DFT results

beta-Si3N4 (space group P63/m), P on Si's site next to a vacancy of Si, charge -3, Cs symmetry, atom: the defect's P, with 4 N as neighbours; DFT (r2SCAN) (remark: further local modes may be missing); on-site force constant (stiffest axis, with all other atoms held) 77.9 eV/Å²; on-site force constant (middle axis, with all other atoms held) 34.6 eV/Å²; on-site force constant (softest axis, with all other atoms held) 26.0 eV/Å²
4H-carborundum, B-H pair (B<sub>Si</sub>–H<sub>i</sub>), 4H polytype, charge 0, C3v symmetry, atom: the defect's B, with 1 H and 3 C as neighbours; DFT (r2SCAN); on-site force constant (stiffest axis, with all other atoms held) 21.2 eV/Å²; on-site force constant (middle axis, with all other atoms held) 21.1 eV/Å²; on-site force constant (softest axis, with all other atoms held) 15.3 eV/Å²
zinc blende Si<sub>0.5</sub>Ge<sub>0.5</sub>, P-H pair (P<sub>Ge</sub>–H<sub>i</sub>), an ordered alloy, charge 0, C3v symmetry, atom: the defect's P, with 3 Si as neighbours; DFT (r2SCAN); on-site force constant (stiffest axis, with all other atoms held) 12.0 eV/Å²; on-site force constant (middle axis, with all other atoms held) 11.9 eV/Å²; on-site force constant (softest axis, with all other atoms held) 6.71 eV/Å²
alpha-aluminium oxide (space group #167), H-O pair (H<sub>i</sub>–O<sub>i</sub>), charge +1, C1 symmetry, atom: the defect's H, with 1 O as neighbours; DFT (r2SCAN); on-site force constant (stiffest axis, with all other atoms held) 16.6 eV/Å²; on-site force constant (middle axis, with all other atoms held) 9.01 eV/Å²; on-site force constant (softest axis, with all other atoms held) 5.12 eV/Å²; harmonic zero-point energy with H less that with D 86 meV
α-quartz silicon(IV) oxide, Ge-N pair (Ge<sub>Si</sub>–N<sub>O</sub>), charge 0, C1 symmetry, atom: the defect's N, with 1 Si and 1 Ge as neighbours; DFT (r2SCAN); on-site force constant (stiffest axis, with all other atoms held) 42.1 eV/Å²; on-site force constant (middle axis, with all other atoms held) 10.7 eV/Å²; on-site force constant (softest axis, with all other atoms held) 3.89 eV/Å²
o-hafnium dioxide (space group #29), N-H pair (N<sub>O</sub>–H<sub>i</sub>), charge -2, at a 4-fold site of O, C1 symmetry, atom: the defect's H, with 3 Hf and 5 O as neighbours; DFT (r2SCAN); on-site force constant (stiffest axis, with all other atoms held) 8.78 eV/Å²; on-site force constant (middle axis, with all other atoms held) 6.07 eV/Å²; on-site force constant (softest axis, with all other atoms held) 4.15 eV/Å²; harmonic zero-point energy with H less that with D 69 meV
elemental silicon, As-O pair (As<sub>Si</sub>–O<sub>i</sub>), charge +1, Cs symmetry, atom: the defect's O, with 2 Si as neighbours; DFT (r2SCAN); on-site force constant (stiffest axis, with all other atoms held) 62.3 eV/Å²; on-site force constant (middle axis, with all other atoms held) 2.50 eV/Å²; on-site force constant (softest axis, with all other atoms held) 1.11 eV/Å²
monoclinic gallia, C-N pair (C<sub>O</sub>–N<sub>O</sub>), charge -1, at a 3-fold site of O, C1 but nearly Cs symmetry, atom: the defect's N, with 1 C and 3 Ga as neighbours; DFT (r2SCAN); on-site force constant (stiffest axis, with all other atoms held) 24.3 eV/Å²; on-site force constant (middle axis, with all other atoms held) 23.6 eV/Å²; on-site force constant (softest axis, with all other atoms held) 20.4 eV/Å²
baddeleyite (zirconium oxide), Sc-H pair (Sc<sub>Zr</sub>–H<sub>i</sub>), charge 0, C1 symmetry, atom: the defect's H, with 1 O and 1 Sc as neighbours; DFT (r2SCAN); on-site force constant (stiffest axis, with all other atoms held) 40.4 eV/Å²; on-site force constant (middle axis, with all other atoms held) 3.00 eV/Å²; on-site force constant (softest axis, with all other atoms held) 2.31 eV/Å²; harmonic zero-point energy with H less that with D 88 meV
sinoite (disilicon dinitride oxide), P-H pair (P<sub>Si</sub>–H<sub>i</sub>), charge 0, C1 symmetry, atom: the defect's H, with 1 P as neighbours; DFT (r2SCAN); on-site force constant (stiffest axis, with all other atoms held) 19.7 eV/Å²; on-site force constant (middle axis, with all other atoms held) 7.06 eV/Å²; on-site force constant (softest axis, with all other atoms held) 5.52 eV/Å²; harmonic zero-point energy with H less that with D 88 meV
gallium mononitride, Si substitutional on N (Si<sub>N</sub>), charge -1, C3v symmetry, atom: the defect's Si, with 4 Ga as neighbours; DFT (r2SCAN); on-site force constant (stiffest axis, with all other atoms held) 23.9 eV/Å²; on-site force constant (middle axis, with all other atoms held) 23.1 eV/Å²; on-site force constant (softest axis, with all other atoms held) 22.7 eV/Å²
diamond-cubic Ge (space group Fd-3m), Si on Ge's site next to interstitial H, at the measured lattice, charge -1, C3v symmetry, atom: the defect's H, with 1 Si as neighbours; DFT (r2SCAN) (remark: the cell may be too small); on-site force constant (stiffest axis, with all other atoms held) 9.76 eV/Å²; on-site force constant (middle axis, with all other atoms held) 2.46 eV/Å²; on-site force constant (softest axis, with all other atoms held) 2.45 eV/Å²; harmonic zero-point energy with H less that with D 58 meV